Calculated properties

| formula | symmetry | method | computed electronic band gap [eV] | experiment |
|---|---|---|---|---|
| AlZnAgCa | F$\bar{4}$3m, no. 216 | hybrid DFT (HSE06) | 0.0 | - |
| C$_7$H$_3$BrFNO$_3$ | P2$_1$, no. 4 | r2SCAN+rVV10 | 2.4 | - |
| AuCs$_2$BrF$_8$ | Immm, no. 71 | hybrid DFT (HSE06) | 4.2 | - |
| ZrGeCl$_6$ | C2/m, no. 12 | hybrid DFT (HSE06) | 3.2 | - |
| NbO$_2$ | P2$_1$/c, no. 14 | hybrid DFT (HSE06) | 1.2 | NbO2 (I41/a): band gap 0.88 eV |
| Ca3YMn4O12 | Pm | hybrid DFT (HSE06) | 0.0 | - |
| C5H6CoO4 | P2/c | hybrid DFT (HSE06) | 5.1 | - |
| SnZnCa | P6$_3$/mmc, no. 194 | hybrid DFT (HSE06) | 0.0 | - |
| PaPuS4 | P4/mmm | DFT (r2SCAN) | 0.0 | - |
| Rb4HgF7 | C2/m | hybrid DFT (HSE06) | 1.8 | - |
| Pd$_2$BaSi | R$\bar{3}$m, no. 166 | DFT (r2SCAN) | 0.0 | - |
| Cr$_2$AlTl$_2$Te$_6$ | C2/m, no. 12 | r2SCAN+rVV10 | 0.0 | - |